CuInGa4O8 (F-43m), neutral O vacancy (next to 1 Cu and 3 Ga), 28-atom cell, from the pure elements | MACE-MPA-0 (machine-learned potential) | energy of formation 4.36 eV
fluorite neptunia | r2SCAN+SOC | net magnetization 0.96 Bohr magnetons per atom
tetragonal HfTi₃Mn₂ (P4/mmm) | PET-OMat-S (machine-learned potential) (remark: without LO-TO splitting) | ω_max(Γ) 308 1/cm
monoclinic ZrTiSb₂ (P2₁) | HSE06 hybrid DFT | calculated band gap 0.00 eV
hexagonal lithium cadmium borate, neutral Li antisite on the Cd site (Li_Cd), supercell size: 36 atoms | rev-vdW-DF2 (remark: doubtful) | net magnetic moment of the simulation cell (spin only) 0.334 Bohr magnetons | maximum spin magnetic moment on a single atom 0.057 Bohr magnetons
tetragonal Pt₆AgSn (P4/mmm), Mg substituting for Ag (Mg_Ag), 1 of 4 replaced | DFT-LDA | density of states N(E) averaged over approximately E_F ± 0.4 eV 0.826 states/eV per atom
cubic calcium hexafluoroplumbate(IV) (Fm3̄m), vanadium substituting for Pb, 1 of 4 replaced | WC (remark: doubtful: it includes the strain energy of another functional's geometry) | energy of substitution -5.14 eV
LiSnAs (R-3m), neutral Sn-on-Li antisite, 24-atom cell | HSE06 hybrid DFT | calculated energy gap between occupied and unoccupied states 0.000 eV
hexagonal Hf₅AgSn₃ (P6₃/mcm), neutral Hf antisite on the Ag site (Hf_Ag), supercell size: 36 atoms | r2SCAN-L | density of states N(E) averaged over approximately E_F ± 0.4 eV 0.709 states/eV per atom
tetragonal dicobalt boride (I4/mmm) | MACE-MPA-0 (machine-learned potential) | compression modulus 213 GPa
trigonal VWTaC₃ (P3m1) | r2SCAN+SOC | calculated band gap 0.00 eV
monoclinic Zr₃Si₂Ge (C2/c) | mBEEF (remark: doubtful: it includes the strain energy of another functional's geometry) | alloy formation enthalpy from the Cmcm parent compounds ZrSi and ZrGe 9.941 meV/atom
D022 WNi₃ | DFT (PBEsol) | C13 215.8 GPa | C33 389.9 GPa | C44 159.9 GPa | Voigt-Reuss-Hill Poisson ratio ν_VRH 0.321 | longitudinal acoustic velocity (polycrystalline average) 5.734 km/s | transverse elastic wave velocity in the polycrystal 2.944 km/s
TiRhAs, slab cut parallel to the (110) plane, around 8 Å in thickness, indices relative to the ordered structure's axes, outermost As exchanged for Sb | DFT (PBEsol) | calculated band gap 0.00 eV
trigonal TiSnTaSe₆ (P3m1), In substituting for Sn (In_Sn), 1 of 4 replaced | HSE06+D3(BJ) | density of states N(E) averaged over approximately E_F ± 0.4 eV 0.255 states/eV per atom
cubic Cu₄Al (P2₁3) | HSE03 | density of states N(E) averaged over approximately E_F ± 0.4 eV 0.219 states/eV per atom
tetragonal copper tetraiodomercurate (P4̄2m), Ga substituting for Hg (Ga_Hg), 1 of 4 replaced | r2SCAN+D4 | energy of substitution 0.26 eV
orthorhombic NbCoAl (Amm2), neutral Co antisite on the Al site (Co_Al) (next to 4 Al, 2 Co and 6 Nb), supercell size: 36 atoms | HSE06 hybrid DFT | density of states N(E) averaged over approximately E_F ± 0.4 eV 0.683 states/eV per atom
hexagonal La₂PtAs₂ (P6₃/mmc) | r2SCAN meta-GGA | density of states N(E) averaged over approximately E_F ± 0.2 eV 0.153 states/eV per atom
tetragonal Ga₂SbS₄ (100) surface (I4/m), 3.6 Å thick | DFT (PBEsol) | E_vac − E_F 5.82 eV
Cs2As3 (Fmmm), neutral F interstitial, 30-atom cell, Cs-rich | r2SCAN meta-GGA | energy of formation -3.42 eV
orthorhombic Ca₂Au₃Zn₄Al (C222), Ag substituting for Zn (Ag_Zn) (site 1 of 3), 1 of 12 replaced | HSE06 hybrid DFT | density of states N(E) averaged over approximately E_F ± 0.4 eV 0.340 states/eV per atom
RbMgAgTe₂, slab cut parallel to the (100) plane, ~9 Å thick | GAM | E_vac − E_CBM 2.94 eV
rhombohedral barium fluorotitanate (112̄0) surface (R3̄m), 3.7 Å thick | vdW-DF3-opt2 | calculated smallest direct gap 4.920 eV